When Tc on Ga's site in InGaZnO4 (space group P2/m) (with its cations ordered, net spin 2 μB at charge +2 and 3 μB at charge +1) is calculated with DD-r2SCAN (remark: such values missed their lab check), the energy released on relaxing charge state +2 from the equilibrium geometry of charge state +1 to its own is 1.41 eV, the dimensionless Huang–Rhys coupling constant S for the defect relaxing in charge state +2 from its charge +1 geometry is 37, the effective phonon energy at charge +2, +2/+1 configuration coordinate is 35 meV, the energy released on relaxing charge state +1 from the equilibrium geometry of charge state +2 to its own is 1.48 eV, the dimensionless Huang–Rhys coupling constant S for the defect relaxing in charge state +1 from its charge +2 geometry is 39 and the effective phonon energy at charge +1, +2/+1 configuration coordinate is 34 meV.
When Y-doped, O-deficient tetragonal HfO2 (P42/nmc) with Y on 12.5% of cation sites and compensating vacancies on 3.12% of O sites (in-plane lattice fixed to the polar phase's (111) plane at +2% biaxial strain, most stable orientation of this phase, one Hf28Y4O62 special quasirandom structure) is calculated with r2SCAN+rVV10 (remark: not checked against measurements; the tetragonal cell is distorted, and is tetragonal only on average), the mean optical dielectric constant is 4.60.
When an O atom (bonded to 3 In; 3.66 Å from the defect) at an O vacancy holding two H (charge 0; as two H on metals; the missing O was bonded to 2 In and 2 Zn; nearest metals In at 2.1 Å, Zn at 2.2 Å, Zn at 2.3 Å, In at 2.3 Å and Zn at 3.3 Å) in In-Zn-O in the amorphous phase (In:Zn at. ratio 2:1) is calculated with r2SCAN (remark: not checked against measurements; a learned potential made the glass; with the core hole its sign may differ), the O 1s XPS binding energy shift (initial-state approximation) referenced to the mean of all O sites in the defect-free film is -0.18 eV and the O 1s binding energy shift in the initial-state approximation, relative to the same atom without the defect is 0.03 eV.
We ran ωB97X-D3(BJ) on gaseous AlMe(iBu)⁺ (singlet, cation of: isobutyl(methyl)aluminium) and found that its distance from central Al to ligand C is 1.908 Å and its C–Al–C angle is 174 degrees.
We ran optB88-vdW//rev-vdW-DF2 on SiF3N(CH3)2 adsorbed on Si-terminated C54-TiSi2(111) (remark: the same calculation in rev-vdW-DF2 missed its lab check on binding energies) and found that its G_ads (harmonic), 10 Pa, 200 °C is 0.67 eV, its G_ads (harmonic), 10 Pa, 300 °C is 0.92 eV and its G_ads (harmonic), 10 Pa, 400 °C is 1.18 eV.
We ran r2SCAN+rVV10//rev-vdW-DF2 on the reaction of gaseous NbCl5 with 13/4 SiH3N(CH3)2(g) to give solid NbSi2, 5/4 SiCl4(g), 13/4 CH3NCH2(g) and 13/2 H2(g) (remark: this method missed its lab check, putting depositions too far uphill) and found that its ZPE-uncorrected reaction energy (electronic energies only) is 2.86 eV, its free energy change of the reaction at 200 °C, 1 bar of each gas is -1.63 eV, its free energy change of the reaction at 300 °C, 1 bar of each gas is -2.40 eV and its free energy change of the reaction at 400 °C, 1 bar of each gas is -3.18 eV.
We ran detailed balance with unit sticking on r2SCAN+rVV10//rev-vdW-DF2 on O3/Pt(111) (remark: the same calculation in rev-vdW-DF2 missed its lab check on binding energies) and found that its log10 k_des(200 °C) in s⁻¹ is -7.0, its log10 k_des(300 °C) in s⁻¹ is -3.0 and its log10 k_des(400 °C) in s⁻¹ is -0.1.
When Pca2₁ Hf0.5Zr0.5O2 with Sc on 12.5% and Ta on 12.5% of the cation sites (zero external stress, random alloy modelled by one Hf12Zr12Sc4Ta4O64 SQS) is calculated with HSE06 (remark: not checked against measurements), the calculated energy band gap (counting any defect levels) is 5.27 eV.
When the reaction Ir(acac)* → Ir(CH3C(O)CC(CH3)O)* + H* on Ir(211) (acac: acetylacetonate) is calculated with r2SCAN+rVV10//rev-vdW-DF2 (remark: this method puts whole depositions too far uphill), the reaction energy for separately adsorbed reactants and products is -0.42 eV.
When an O atom (bonded to 4 Zn; 3.58 Å from the defect) at interstitial H (charge -1; as H on metal; nearest metals Zn at 1.7 Å, Zn at 1.7 Å, In at 2.6 Å, Zn at 2.8 Å and Zn at 3.0 Å) in In-Zn-O in the amorphous phase (In:Zn at. ratio 1:3) is calculated with r2SCAN (remark: such values missed their lab check; a learned potential made the glass; usually not the lowest form at this charge; includes a lasting rearrangement of the glass), the C_Q (e²qQ/h) of ¹⁷O is 2.16 MHz and the electric-field-gradient (EFG) asymmetry η is 0.69.
We ran detailed balance with unit sticking on optB88-vdW//rev-vdW-DF2 on (CH3)2NNH2 adsorbed on Rh(111) (remark: the same calculation in rev-vdW-DF2 missed its lab check on binding energies) and found that its log10 k_des(200 °C) in s⁻¹ is 0.4, its log10 k_des(300 °C) in s⁻¹ is 3.4 and its log10 k_des(400 °C) in s⁻¹ is 5.5.
When a shorted capacitor of wurtzite AlN (0001) between Pt(111) electrodes (6 cation planes thick, fcc Pt strained to fit the film, abrupt single-domain model, planes counted from the interface that the polarization points away from) is calculated with r2SCAN+rVV10 (remark: not checked against measurements; an electrode reconstructed), the N(EF) in cation plane 1 is 0.0064 per eV per cation, the N(EF) in cation plane 2 is 0.0013 per eV per cation, the N(EF) in cation plane 3 is 0.00023 per eV per cation, the N(EF) in cation plane 4 is 0.00052 per eV per cation, the N(EF) in cation plane 5 is 0.0047 per eV per cation and the N(EF) in cation plane 6 is 0.011 per eV per cation.